Calculated properties

Formula  Symmetry  Theory  Result
Th6C3N2H  C2/m  r2SCAN  field gradient Vzz (N) -0.05 ×10²¹ V/m²; field gradient's asymmetry (N) 0.16; quadrupole coupling size (N) 0.024 MHz; highest NQR line (N) 0.019 MHz; field gradient Vzz (H) 0.02 ×10²¹ V/m²
ThPSe  No. 129  r2SCAN  field gradient Vzz (Se) -4.76 ×10²¹ V/m²; field gradient's asymmetry (Se) 0.00
Sr₂LaPd₄Ge₄ (strontium lanthanum palladium germanide)  No. 71  r2SCAN  field gradient Vzz (Sr) 1.06 ×10²¹ V/m²; field gradient's asymmetry (Sr) 0.19; quadrupole coupling size (Sr) 7.79 MHz; highest NQR line (Sr) 1.29 MHz; field gradient Vzz (La) -4.19 ×10²¹ V/m²; field gradient's asymmetry (La) 0.77
BaAg4Si2  Cmmm  r2SCAN  field gradient Vzz (Ba) 3.04 ×10²¹ V/m²; field gradient's asymmetry (Ba) 0.29; quadrupole coupling size (Ba) 17.3 MHz; highest NQR line (Ba) 8.79 MHz; field gradient Vzz (Si) 2.59 ×10²¹ V/m²; field gradient's asymmetry (Si) 0.11
BaYCo4O7  Cc  r²SCAN+U  field gradient Vzz (Ba) -6.77 ×10²¹ V/m²; field gradient's asymmetry (Ba) 0.73; quadrupole coupling size (Ba) 38.6 MHz; highest NQR line (Ba) 21.0 MHz; field gradient Vzz (Y) -1.76 ×10²¹ V/m²; field gradient's asymmetry (Y) 0.41
CaLaAg₄Si₄ (calcium lanthanum silver silicide)  No. 123  r2SCAN  field gradient Vzz (Ca) 0.42 ×10²¹ V/m²; field gradient's asymmetry (Ca) 0.00; quadrupole coupling size (Ca) 0.419 MHz; highest NQR line (Ca) 0.090 MHz; field gradient Vzz (La) 6.10 ×10²¹ V/m²; field gradient's asymmetry (La) 0.00
Na₂Pb₂(CO₃)₃  No. 38  r2SCAN  field gradient Vzz (Pb) 3.25 ×10²¹ V/m²; field gradient's asymmetry (Pb) 0.55
Mg₃Zr₂NbN₆ (magnesium zirconium niobium nitride)  No. 12  r2SCAN  field gradient Vzz (Zr) 0.93 ×10²¹ V/m²; field gradient's asymmetry (Zr) 0.26; quadrupole coupling size (Zr) 3.97 MHz; highest NQR line (Zr) 1.18 MHz; field gradient Vzz (Nb) 3.08 ×10²¹ V/m²; field gradient's asymmetry (Nb) 0.32
Y3SI7  P3m1  r²SCAN+rVV10  field gradient Vzz (Y) -2.17 ×10²¹ V/m²; field gradient's asymmetry (Y) 0.22; field gradient Vzz (S) -0.023 ×10²¹ V/m²; field gradient's asymmetry (S) 0.00; quadrupole coupling size (S) 0.039 MHz; highest NQR line (S) 0.020 MHz
MoCr₄Ga intermetallic  No. 216  r2SCAN  field gradient Vzz (Mo) 0.00 ×10²¹ V/m²; field gradient Vzz (Cr) -4.91 ×10²¹ V/m²; field gradient's asymmetry (Cr) 0.00; quadrupole coupling size (Cr) 17.8 MHz; highest NQR line (Cr) 8.91 MHz; field gradient Vzz (Ga) 0.00 ×10²¹ V/m²
SrNi₂In₉ intermetallic  No. 191  r2SCAN  field gradient Vzz (Sr) -0.51 ×10²¹ V/m²; field gradient's asymmetry (Sr) 0.00; quadrupole coupling size (Sr) 3.79 MHz; highest NQR line (Sr) 0.632 MHz; field gradient Vzz (Ni) -0.99 ×10²¹ V/m²; field gradient's asymmetry (Ni) 0.00
TlTcHBr₆  No. 1  r²SCAN+rVV10  field gradient Vzz (Tl) -7.73 ×10²¹ V/m²; field gradient's asymmetry (Tl) 0.44; field gradient Vzz (Tc) 7.38 ×10²¹ V/m²; field gradient's asymmetry (Tc) 0.07; quadrupole coupling size (Tc) 23.0 MHz; highest NQR line (Tc) 3.83 MHz
NiSnOS  P-1  r2SCAN  field gradient Vzz (O) 4.13 ×10²¹ V/m²; field gradient's asymmetry (O) 0.95; quadrupole coupling size (O) 2.56 MHz; highest NQR line (O) 0.681 MHz; field gradient Vzz (S) -5.23 ×10²¹ V/m²; field gradient's asymmetry (S) 0.54
Y₂CuAl intermetallic  No. 123  r2SCAN  field gradient Vzz (Al) -1.70 ×10²¹ V/m²; field gradient's asymmetry (Al) 0.00; quadrupole coupling size (Al) 6.02 MHz; highest NQR line (Al) 1.81 MHz
TaNbS₄ (tantalum niobium sulfide)  No. 187  r²SCAN+rVV10  field gradient Vzz (Ta) -16.4 ×10²¹ V/m²; field gradient's asymmetry (Ta) 0.00; quadrupole coupling size (Ta) 1254 MHz; highest NQR line (Ta) 269 MHz; field gradient Vzz (Nb) -7.65 ×10²¹ V/m²; field gradient's asymmetry (Nb) 0.00
LaPd2In4  Pnma  r2SCAN  field gradient Vzz (La) 6.80 ×10²¹ V/m²; field gradient's asymmetry (La) 0.95; quadrupole coupling size (La) 33.8 MHz; highest NQR line (La) 6.55 MHz